At the r2SCAN+rVV10 level, wurtzite Al₀.₇₅Sc₀.₂₅N containing 12.5 at.% boron relative to total cations (stress-free, single Al₃₀Sc₁₂B₆N₄₈ special quasirandom structure, collective polarization reversal through the hexagonal-BN-like intermediate) shows a saddle-point volume per cation site of 20.74 Å³, a lattice parameter ratio c/a of the transition-state structure of 1.330 and a calculated electronic band gap (at the transition state) of 2.04 eV.
According to r2SCAN+rVV10, non-polar orthorhombic (Pbcn) HfO2 with Y on 6.25% of the cation sites and compensating vacancies on 1.56% of the O sites, with the dopants filling adjacent cation planes in turn, normal to the polar phase's b axis (Hf₃₀Y₂O₆₃ supercell, cell shape and volume relaxed to zero stress) has a cell volume normalised by the number of cation sites of 36.73 Å³.
At the r2SCAN+rVV10 level, wurtzite ZnO containing 25 at.% cadmium relative to total cations ((0001) growth plane, +3% biaxial strain, disorder represented by a single quasi-random Zn₃₆Cd₁₂O₄₈ supercell) shows a cell volume normalised by the number of cation sites of 25.76 Å³, a c/a axial ratio of 1.489, an average internal cell parameter u, in units of c of 0.4032 and an average in-plane normal stress, (σ_1 + σ_2)/2, tension positive of 4.7 GPa.
According to r2SCAN+rVV10, the polar o-phase of ZrO₂ (Pca2₁) (biaxial strain +3% in the (111) film plane, domain-wall-free switching along the path that swaps polar and spacer layers) (remark: another path to the same state is lower) has a saddle-point volume per cation site of 36.76 Å³ and a calculated electronic band gap (at the transition state) of 4.93 eV.
At the r2SCAN+rVV10 level, polar orthorhombic (Pca21) HfO2 with Ce on 6.25% of the cation sites ((001) film at +2% biaxial strain, one quasi-random Hf30Ce2O64 cell, lowest unconstrained path found for polarization reversal in 32 formula units) shows a saddle-point volume per cation site of 34.78 Å³ and a calculated electronic band gap (at the transition state) of 2.33 eV.
According to r2SCAN+rVV10, wurtzite Ga₀.₇₅Sc₀.₂₅N containing 4.17 at.% lanthanum relative to total cations (zero pressure, one Ga₃₄Sc₁₂La₂N₄₈ SQS) has a cell volume normalised by the number of cation sites of 24.67 Å³, a c/a axial ratio of 1.581 and an average internal cell parameter u, in units of c of 0.3853.
According to r2SCAN+rVV10, Hf₀.₅Zr₀.₅O₂ (polar orthorhombic Pca2₁) doped with Al on 6.25% of the cation sublattice and charge-balanced by vacancies on 1.56% of O sites ((001) growth plane, +2% biaxial strain, disorder represented by a single quasi-random Hf₁₅Zr₁₅Al₂O₆₃ supercell) has a cell volume normalised by the number of cation sites of 34.18 Å³, a mean polar shift of the anions from ideal fluorite positions of 0.212 Å and an average in-plane normal stress, (σ_1 + σ_2)/2, tension positive of 7.4 GPa.
According to r2SCAN+rVV10, held-flat layered hexagonal GaN with 12.5% O substituting on the anion sublattice and 4.17% charge-compensating vacancies on the cation sublattice (Ga₄₆N₄₂O₆ supercell, cell shape and volume relaxed to zero stress) has a cell volume normalised by the number of cation sites of 21.98 Å³ and a c/a axial ratio of 1.407.
According to r2SCAN+rVV10, wurtzite GaN containing 16.7 at.% lanthanum relative to total cations (stress-free, one Ga₄₀La₈N₄₈ SQS, most favourable unconstrained ferroelectric reversal path identified in a cell of 48 f.u.) has a saddle-point volume per cation site of 26.00 Å³, a lattice parameter ratio c/a of the transition-state structure of 1.648 and a calculated electronic band gap (at the transition state) of 1.58 eV.
According to r2SCAN+rVV10, polar orthorhombic (space group No. 29) Hf₀.₅Zr₀.₅O₂ co-substituted with Gd (12.5% of cation sites) and Ge (6.25% of cation sites) plus compensating O-site vacancies (3.12% of O sites) (zero pressure, one Hf₁₃Zr₁₃Gd₄Ge₂O₆₂ SQS) has a cell volume normalised by the number of cation sites of 34.25 Å³ and a mean polar shift of the anions from ideal fluorite positions of 0.228 Å.
According to r2SCAN+rVV10, polar orthorhombic (Pca21) HfO2 with Al on 6.25% of the cation sites, Y on 6.25% of the cation sites and compensating vacancies on 3.12% of the O sites (stress-free, one quasi-random Hf28Al2Y2O62 cell, uniform polarization reversal with the polar and spacer layers swapping roles) (remark: the polar phase is strongly distorted) has a saddle-point volume per cation site of 33.18 Å³ and a calculated electronic band gap (at the transition state) of 4.47 eV.
At the r2SCAN+rVV10 level, polar orthorhombic (Pca21) Hf0.5Zr0.5O2 with Ce on 6.25% of the cation sites (clamped to the polar phase's (001) plane at -1% biaxial strain, in its own lowest orientation, one quasi-random Hf15Zr15Ce2O64 cell) shows a cell volume normalised by the number of cation sites of 33.54 Å³ and an average in-plane normal stress, (σ_1 + σ_2)/2, tension positive of -4.7 GPa.